DFT results

Al4 S1 Se1 Te2 (P3m1) / HSE06@PBE / theoretical band gap 1.50 eV
Hf1 Mo2 O8 Ti1 (P2/m) / PBEsol+U / theoretical band gap 0.00 eV
Ge2 Pt3 Si1 Ta3 (P-6), same cell size and shape as Ta3Co3Ge2Si / DFT (PBEsol) / mean distance to the nearest neighbour 2.401 Å / mean distance from the Pt site to its 12 nearest neighbours 2.685 Å
LaTaO4 (P2/c), -1% uniaxial strain along [001] / DFT (r2SCAN) / lowest optical phonon at the zone centre (negative if imaginary) 101.6 cm⁻¹
S1 Se1 Zn2 (P63mc), ordering with P3m1 symmetry, 50% of pairs unlike / Stillinger-Weber (force field) / volume 21.4 Å³/atom
Mg2CdZnO4 (P3m1), P3m1 order with 40% unlike pairs / DFT (r2SCAN) / lattice constant a 3.321 Å / lattice constant c 10.80 Å / density 4.674 g/cm³ / mean distance to the nearest neighbour 1.989 Å
Al2 Ga1 Sb3 (Imm2) / DFT (PBEsol) (remark: doubtful) / mean electronic relative permittivity 13.99
pilsenite (Bi4Te3) / r²SCAN+rVV10 / theoretical band gap 0.00 eV